Computed values

GaMn2NiSn [P-6m2, No. 187] by DFT (r2SCAN) -> site magnetic moment (max.) 3.78 Bohr magnetons, spontaneous magnetization 1.11 T, magnitude of the spin polarisation P at the Fermi energy 11 %, energy gain of the FM state over the most stable alternative spin configuration 11 meV per magnetic atom
Li5SSb [R3m, No. 160] by hybrid DFT (HSE06) -> calculated VBM–CBM gap 1.3 eV